Simulation summary

- RuSbTe (No. 4): r2SCAN distance to the next valence band 0.16 eV
- Rb6I3Br2Cl (No. 12): r2SCAN+rVV10 distance to the next valence band 0.00 eV